Simulation summary

| crystal | symmetry | system | theory | calculated smallest direct gap [eV] | observed |
|---|---|---|---|---|---|
| rock-salt KCl | Fm-3m | at 3 GPa | DFT-PBE | 5.529 | KCl (rocksalt, Fm-3m) at ambient pressure: band gap = 8.4 eV |